| formula | space group | case | functional | remark | result |
|---|---|---|---|---|---|
| native oxide of Co metal (wurtzite CoO(0001) model, 5.7 bridging OH groups per nm²) | - | reaction [C2H3O2]* + MoO2Cl2 → Cl* + [C2H3O2]MoO2Cl* at a full inhibitor layer of acetic acid (bound by AcOH + OH* → C2H3O2* + H2O; 5.7 per nm²), less one molecule per cell,, lateral cell area: 1.40 nm² | HSE06-D3(BJ)//r2SCAN+rVV10 | not checked against measurements; from a constrained structure, not a true saddle | transition-state energy relative to the separated reactants -0.58 eV; surface reaction barrier starting from the adsorbed state 1.19 eV |
| zinc-blende SiGe | F-43m, no. 216 | Ta_Si, chemically ordered alloy, defect charge +1 | r2SCAN | leaves out electrons in basins with no nucleus | QTAIM charge of a single Ge atom 1.9 Å away from the defect centre -0.12 e; mean Bader charge on 2 Ge atoms at 2.2 Å from the defect centre -0.30 e; QTAIM charge of a single Si atom 3.1 Å away from the defect centre -0.02 e; mean Bader charge on 2 Si atoms at 3.2 Å from the defect centre -0.04 e; QTAIM charge of a single Ge atom 3.3 Å away from the defect centre -0.25 e; mean Bader charge on 3 Ge atoms at 3.8 Å from the defect centre -0.41 e |
| hydroxylated α-cristobalite SiO2(101) with 4.9 single silanols per nm² | - | reaction O-Hf(NEt2)3* → O-Hf(NHEt)(NEt2)2* + CH2=CH2 (alkene elimination; following O-H* + Hf(NEt2)4 → O-Hf(NEt2)3* + HNEt2; the grafted Hf is bonded to one O and one OH of the surface), 1.63 nm² slab cell | transition-state theory on r2SCAN+rVV10 | not checked against measurements | log10 of the rate constant in s⁻¹ from an intermediate at 100 °C -19.3; log10 of the rate constant in s⁻¹ from an intermediate at 200 °C -12.4; log10 of the rate constant in s⁻¹ from an intermediate at 300 °C -7.9; log10 of the rate constant in s⁻¹ from an intermediate at 400 °C -4.7 |
| the aqueous cleavage of the Si-N bond of Si(NH2)3-N(SiH3)2 (a cluster model of silicon nitride) by HF | - | 3 further explicit waters, etchant at 1 mol/L, associative path | DLPNO-CCSD(T)/CBS//B3LYP-D4 plus ωB97M-V/SMD solvation | this method missed its lab check | free energy of adduct intermediate IM3 with respect to the isolated reactants at 25 °C -47.4 kJ/mol; ΔG‡ of TS4 measured from the separated reactants at 25 °C (step with 2 H transfers) 28.6 kJ/mol; ΔG_IM4 relative to the sum of the isolated reactants (adduct, T = 25 °C) 15.7 kJ/mol; Gibbs free energy of the product complex relative to the separated reactants at 25 °C -70.6 kJ/mol |
| HfZrO4 | Pc | Pt on Hf's site, net spin 1 μB at charge -3 and 0 μB at charge -4 | r2SCAN | it has rearranged away from the named sites; one charge is never the lowest (negative U); the host also self-traps holes; such energies were too low in their lab check | vertical PL energy, valence band hole captured by the defect at q = -4 1.54 eV; vertical photoionization energy for hole emission from charge state -3 4.31 eV |
| a-InGaZnO (In:Ga:Zn = 1:3:2) | - | Ga atom (neighbours O at 1.80, 1.87 and 1.90 Å; nearest metal Zn at 2.79 Å; 1.58 Å from the defect) at an O vacancy (charge +1; the missing O was bonded to 1 Ga and 3 Zn; nearest metals Zn at 1.4 Å, Ga at 1.6 Å, Ga at 3.2 Å, Zn at 3.2 Å and Ga at 3.6 Å) | HSE06 on r2SCAN geometries | a learned potential made the glass; this form is never the stable one in HSE06 | s-projected atomic spin population (PAW sphere) 0.055 electrons; p component of the local spin magnetization in the PAW sphere 0.089 electrons; d contribution to the atomic spin moment inside the PAW sphere 0.017 electrons |
| non-crystalline InGaZnO4 | - | O atom (bonded to 3 In and 1 Ga; 3.08 Å from the defect) at an O vacancy (charge 0; the missing O was bonded to 1 In, 1 Ga and 1 Zn; nearest metals Ga at 1.8 Å, In at 2.1 Å, Zn at 2.4 Å, Ga at 2.8 Å and Ga at 3.2 Å) | r2SCAN | not checked against measurements; a learned potential made the glass; it may ionize in a larger cell; with the core hole its sign may differ | O 1s BE shift (initial state only) vs. mean O BE of the defect-free film 0.02 eV; O 1s binding energy shift in the initial-state approximation, relative to the same atom without the defect 0.03 eV |
| *HN(CH3)2 → *N(CH3)2 + *H over Ru(0001) | - | - | optB88-vdW//rev-vdW-DF2 | the same calculation in rev-vdW-DF2 missed its lab check | forward activation barrier from the adsorbed reactant 1.17 eV; ETS relative to the gas-phase reactant -0.26 eV |
| vacancy of Te beside a vacancy of Te across the layer in free-standing monolayer 2H-WTe2 | - | - | dielectric-dependent range-separated hybrid r2SCAN | - | stable defect charge q (EF = midgap) 0.00 e; maximum stable charge state 0.00 e; most negative stable charge state -1 e |
| tetragonal (P42/nmc) phase of HfO2 with cation-site Sc on 12.5% of cation sites and anion-site F on 6.25% of anion sites | - | zero pressure, one Hf28Sc4O60F4 SQS | LDA | the same calculation in r2SCAN+rVV10 missed its lab check; the tetragonal cell is distorted, and is tetragonal only on average | εr^S (static, mean) 26.0; lowest principal clamped static permittivity ε^S 19.8; intermediate principal value of the clamped static dielectric tensor 27.6; largest principal low-frequency dielectric constant, clamped (fixed strain) 30.7 |
| Si–Sn bond oxidation in SiH2(OH)-SnH3 (SiGeSn model cluster) by aqueous HO2⁻ | - | 1 M etchant, +3 explicit H2O, multi-step oxidation | ωB97M-V/SMD//B3LYP-D4 | this method missed its lab check | Gibbs energy of activation at 25 °C taken as the largest increase from the reactants or any preceding minimum 39.8 kJ/mol; log10 k (Eyring, per bond, k in s⁻¹, 25 °C, 1 M etchant) 5.8 |
| amorphous Ga2O3 | - | O atom (bonded to 3 Ga; 2.43 Å from the defect) at an O vacancy holding two H (charge +2; as one H on metal and a hydroxyl; the missing O was bonded to 4 Ga; nearest metals Ga at 1.8 Å, Ga at 2.1 Å, Ga at 2.2 Å, Ga at 2.4 Å and Ga at 3.3 Å) | r2SCAN | not checked against measurements; a learned potential made the glass; without the cell's charged background, about 0.2 eV higher per unit of positive charge; with the core hole its sign may differ | O 1s BE shift (initial state only) vs. mean O BE of the defect-free film 0.10 eV; O 1s binding energy shift in the initial-state approximation, relative to the same atom without the defect 0.17 eV |
| Au interstitial in a-As2Se3 | - | charge state 0, ground-state site in each structural model, averaged over models | r2SCAN | a learned potential made the glass; the guest binds to a flaw of the glass in some cells; charge or spin leaves the guest in some cells | net Bader charge of Au -0.02 e; total spin moment M_tot 1 Bohr magnetons |
| reaction Co(tmeda)Cl2* + Al* → Co(tmeda)Cl* + AlCl* on Al/Co-terminated CoAl(110) | - | tmeda: tetramethylethylenediamine | harmonic transition-state theory on RPBE//rev-vdW-DF2 | the path may rise further; only an estimate, as no saddle converged; further bonds break past the saddle | log10 of the reverse rate constant in s⁻¹ at 300 °C, per site at unit coverages -9.3 |
| amorphous gallium zinc oxide with Ga:Zn = 2:1 | - | - | HISS | a learned potential made the glass; larger cells give narrower gaps | calculated Eg (incl. band tails) 4.05 eV |
| CH3CH(CH3)NC(CH3)(O)NC(CH3)CH3* → CH3CH(CH3)NC(CH3)O* + CH3C(CH3)N* on Co(0001) | - | - | optB88-vdW//rev-vdW-DF2 | the same calculation in rev-vdW-DF2 missed its lab check | forward activation barrier from the adsorbed reactant 0.23 eV |
| elementary step CCCC* → CCC* + C* on NiSi(111) with mixed Ni/Si termination | - | - | harmonic transition-state theory on RPBE//rev-vdW-DF2 | the saddle has no imaginary mode on a rigid slab; the surface itself rearranges; the barrier may be too low, as DFT didn't follow the whole path; the barrier may be far too high, as the path may not begin at the reactant's lowest pose | log10(kf/s⁻¹) at 200 °C -5.5; log10(kf/s⁻¹) at 300 °C -2.2; log10(kf/s⁻¹) at 400 °C 0.1 |
| gas-phase dissociation W(O)Me2 → W(O)Me + CH3 | - | - | B2GP-PLYP-D3(BJ)//ωB97X-D3(BJ) | not checked against measurements; a ground state's spin is unsure | D_0 3.29 eV |
| a-InGaO (In:Ga = 1:1) | - | O atom (bonded to 3 In at 2.02 to 2.16 Å), sample 1, generated by quenching, no defect introduced | r2SCAN | such values missed their lab check; a learned potential made the glass | oxygen-17 quadrupolar coupling C_Q 6.21 MHz; ηQ 0.46 |
| transition state for diffusion of B into the stepped Mo(321) surface | - | B coverage 1.8 atoms/nm², between the most stable subsurface sites at depths of up to 2.15 Å and 2.15–4.3 Å | rev-vdW-DF2 | - | frozen-host vibration frequency of the boron atom for the softer of its two modes transverse to the path 662 cm^-1; B vibrational frequency (higher of two transverse modes, frozen lattice) 737 cm^-1 |
| Cu | Fm-3m, no. 225 | (111) cleavage through a layer of substitutional Bi on Cu sites, Bi coverage 4.52 atoms nm⁻² or 1 per 4 primitive 1×1 cells, no net cell charge, cleavage through a 2.06 Å interlayer gap | r2SCAN | not checked against measurements; the guests by themselves already part the crystal | ideal work of separation to form two relaxed surfaces 0.959 J/m² |
| (01-12)-oriented InF3 surface | - | reaction In* + 3 F* + HNMe2(g) → In vacancy + InF2(NMe2)(g) + HF(g) at a top In atom (originally bonded to 6 F), lateral cell area of 1.17 nm² | HSE06-D3(BJ)//r2SCAN+rVV10 | r2SCAN+rVV10 missed its lab check on which materials etch | net reaction energy per atom removed 5.18 eV |
| (2×1)-reconstructed silicon (100) surface with one fluorine atom bonded to each dimer atom | - | recoil ejection of F from the surface, kick 25° from the outward normal at a random open azimuth to the F atom, which has 1 F-Si bond to the surface and is outermost, 1.18 nm² cell at 0 K | r2SCAN molecular dynamics | this method missed its lab check on differences between elements' cohesive energies; from the kinematics of one elastic head-on hit from behind, so not a sputtering threshold | kinematic minimum of the He ion energy for producing the threshold recoil 12.8 eV; kinematic minimum of the Ne ion energy for producing the threshold recoil 7.34 eV; kinematic minimum of the Ar ion energy for producing the threshold recoil 8.39 eV; kinematic minimum of the Kr ion energy for producing the threshold recoil 12.2 eV; kinematic minimum of the Xe ion energy for producing the threshold recoil 16.6 eV; critical electron-beam energy for recoil ejection 60.0 keV |
| CH3CCH(ads) on NiSi2(111) with Si termination | - | - | detailed balance with unit sticking on RPBE//rev-vdW-DF2 | the same calculation in rev-vdW-DF2 missed its lab check on binding energies | log10(k_des/s⁻¹) at 200 °C 8.3; log10(k_des/s⁻¹) at 300 °C 9.9; log10(k_des/s⁻¹) at 400 °C 11.0 |
| the reaction O2* → 2 O* on Rh(111) precovered with 1.9 (EtCp) per nm² | - | 1.57 nm² cell | rev-vdW-DF2 | not checked against measurements | ΔE of reaction with adsorbates at infinite separation -2.36 eV |
| amorphous Si2N2O (1.7 NH2/nm², 3.4 OH/nm², 3.4 NH/nm²) | - | reaction GeH4 → GeH3* + H* (with the H going to the surface's N or O, opening one of the surface's Si-N bonds), surface cell area 1.18 nm², p = 10 Pa | transition-state theory on ωB97M-V//r2SCAN+rVV10 | r2SCAN+rVV10 missed its lab check on sticking probabilities; an unconfirmed saddle; its edge-sharing tetrahedra may be unusually reactive; one patch of a glass that a learned potential made; the slab has a lower form; with estimated vibrations | log10 of the surface reaction rate constant relative to the adsorbed state, k in s⁻¹, T = 250 °C -6.3 |
| gas-phase reaction SbH2(iBu) → SbH3 + Me2C=CH2 | - | - | ωB97M(2)//PBE0-D3(BJ) | not checked against measurements | single-step enthalpy barrier at 298 K 248.2 kJ/mol |
| non-crystalline Al2O3 with 7.2 surface OH groups per square nanometer | - | reaction O-H* + WF6 → O-WF5* + HF, lateral cell area: 1.11 nm² | optB88-vdW//r2SCAN+rVV10 | not checked against measurements; one patch of a glass that a learned potential made; other bonds change too; the slab has a lower form | ΔE_rxn (separated reactants → adsorbed products) -1.03 eV; ΔE_rxn (separated reactants → separated products) -0.30 eV; desorption energy E_des of the gas-phase product 0.73 eV |
| gas-phase dissociative electron attachment e⁻ + FeCp(OH) → Fe(OH) + Cp⁻ | - | - | ωB97M-V//ωB97X-D3(BJ) | not checked against measurements; a ground state's spin is unsure | Eth (thermochemical, 0 K) 1.95 eV |
| Co_5 cluster on the clean NiAl(110) surface | - | lowest-energy non-flat-lying structure | r2SCAN+rVV10 | - | minimum Co–Co distance within the cluster 2.25 Å; min. distance to a surface aluminum atom 2.37 Å; qB(cluster) -1.04 e; net Hirshfeld spin moment of the cluster 9.8 Bohr magnetons; adhesion energy of the cluster to the support, without cluster relaxation energy (positive = attractive) 8.87 eV |
| aqueous ligand substitution [VO2(OH)2]⁻ + H2O2 → [VO(O2)(OH)2]⁻ + H2O | - | ligand, in any protonation state: peroxide | DLPNO-CCSD(T)/CBS//B3LYP-D4 plus ωB97M-V/SMD solvation with no outer waters | not checked against measurements, and ωB97M-V/SMD's mean absolute error on binding constants is 8.1 log units; a large T1 diagnostic | log10 equilibrium constant (25 °C) 4.0 |
| 3C-SiC | F-43m, no. 216 | N diffusing interstitially, path: the lowest for long-range travel, charge 0 | PBEsol | a rival form or path lies close; not checked against measurements | activation volume for migration (positive when the barrier increases with pressure) -3.3 Å^3; biaxial strain sensitivity of the activation energy for migration, (001) plane, tension positive, signed minimum over orientations -66 meV/%; biaxial strain sensitivity of the activation energy for migration, (001) plane, tension positive, signed maximum over orientations 307 meV/%; lowest (signed) strain coefficient of the migration energy among orientations, under uniaxial tension along [110] -43 meV/%; (∂Em/∂ε)_max over orientations, uniaxial stress along [110], tension positive 237 meV/% |